Simulation summary

Task: estimate the r2SCAN meta-GGA result for Ta3Ru5B2 (space group P4/mbm).
Answer: modulus of rigidity (G) 173 GPa and E 437 GPa

Q: What does r2SCAN meta-GGA give for CaHf2SiO7 (space group Cmcm)?
A: The modulus of rigidity (G) is 132 GPa and the E is 331 GPa.

Task: estimate the r²SCAN+rVV10 result for Si4B2O11 (space group C2/m).
Answer: modulus of rigidity (G) 13 GPa and E 35 GPa

Task: estimate the r2SCAN meta-GGA result for PrPtSb (space group P6_3mc).
Answer: modulus of rigidity (G) 39 GPa and E 103 GPa

Task: estimate the r2SCAN meta-GGA result for monoclinic cobalt monogermanide.
Answer: modulus of rigidity (G) 96 GPa and E 242 GPa

Q: What does r2SCAN meta-GGA give for Sc4Zr2SiN8 (space group C2/m)?
A: The modulus of rigidity (G) is 151 GPa and the E is 367 GPa.

Q: What does r2SCAN meta-GGA give for Hf3CrC3 (space group Cm)?
A: The modulus of rigidity (G) is 135 GPa and the E is 324 GPa.

Task: estimate the r2SCAN meta-GGA result for ScHfN (space group Cmmm).
Answer: modulus of rigidity (G) 98 GPa and E 244 GPa

Task: estimate the r2SCAN meta-GGA result for Ti4MoB2HTe (space group P4/mbm).
Answer: modulus of rigidity (G) 89 GPa and E 226 GPa

Q: What does r2SCAN meta-GGA give for ScZrN2 (space group I4_1/amd)?
A: The modulus of rigidity (G) is 179 GPa and the E is 429 GPa.

Task: estimate the r2SCAN meta-GGA result for Li2Mg2Hf3N6 (space group C2/m).
Answer: modulus of rigidity (G) 80 GPa and E 205 GPa

Task: estimate the r²SCAN+U+rVV10 result for MnGa(AsF6)F6 (space group P1).
Answer: modulus of rigidity (G) 16 GPa and E 39 GPa

Q: What does r2SCAN meta-GGA give for Ta5Hg (space group C2/m)?
A: The modulus of rigidity (G) is 43 GPa and the E is 119 GPa.

Task: estimate the r2SCAN meta-GGA result for CsPd2Rh2O8 (space group P2_1/m).
Answer: modulus of rigidity (G) 24 GPa and E 61 GPa

Task: estimate the r2SCAN meta-GGA result for Be3BN3 (space group P6_3/mmc).
Answer: modulus of rigidity (G) 59 GPa and E 161 GPa

Task: estimate the r2SCAN meta-GGA result for Cs11La13N2Se6S17 (space group Pm).
Answer: modulus of rigidity (G) 20 GPa and E 51 GPa

Q: What does GGA-PBEsol give for Hf2Ni2Sn (space group P42/mnm)?
A: The modulus of rigidity (G) is 75 GPa and the E is 195 GPa.

Q: What does r2SCAN meta-GGA give for Pd2PtGe3 (space group Pnma)?
A: The modulus of rigidity (G) is 58 GPa and the E is 154 GPa.

Q: What does r²SCAN+rVV10 give for Li8PbCd4Sn3Te16 (space group P-4m2)?
A: The modulus of rigidity (G) is 11 GPa and the E is 29 GPa.

Task: estimate the r2SCAN meta-GGA result for NaSr3SiS3 (space group P-1).
Answer: modulus of rigidity (G) 21 GPa and E 53 GPa

Task: estimate the r2SCAN meta-GGA result for Mo24Se31 (space group P-1).
Answer: modulus of rigidity (G) 19 GPa and E 48 GPa

Q: What does r2SCAN meta-GGA give for Zn8Ti6V6N9 (space group P-3)?
A: The modulus of rigidity (G) is 92 GPa and the E is 230 GPa.

Task: estimate the r2SCAN meta-GGA result for Hf5Ti2N8 (space group Cmmm).
Answer: modulus of rigidity (G) 154 GPa and E 382 GPa

Q: What does r2SCAN meta-GGA give for HfTa2C2 (space group R-3m)?
A: The modulus of rigidity (G) is 175 GPa and the E is 430 GPa.

Q: What does r2SCAN meta-GGA give for Sc3ZrCo2Ga2 (space group Pn-3m)?
A: The modulus of rigidity (G) is 57 GPa and the E is 145 GPa.

Task: estimate the r2SCAN meta-GGA result for Hf3N4 (hafnium(IV) nitride) (space group I-43m).
Answer: modulus of rigidity (G) 113 GPa and E 279 GPa

Task: estimate the r²SCAN+rVV10 result for MgIn4Te4 (space group C2/m).
Answer: modulus of rigidity (G) 14 GPa and E 35 GPa

Task: estimate the r2SCAN meta-GGA result for Si5O4N4 (space group Pmn2_1).
Answer: modulus of rigidity (G) 75 GPa and E 194 GPa

Task: estimate the r2SCAN meta-GGA result for Hf18Ti19Si17 (space group R3m).
Answer: modulus of rigidity (G) 88 GPa and E 220 GPa

Task: estimate the r2SCAN meta-GGA result for Li3Ta8Ru3Ir5Sn3Ge5 (space group R3m).
Answer: modulus of rigidity (G) 85 GPa and E 223 GPa

Q: What does r2SCAN meta-GGA give for Fe7Co12Si5 (space group C2/m)?
A: The modulus of rigidity (G) is 123 GPa and the E is 310 GPa.

Q: What does r²SCAN+rVV10 give for Zr2O3Te (space group Pcca)?
A: The modulus of rigidity (G) is 50 GPa and the E is 123 GPa.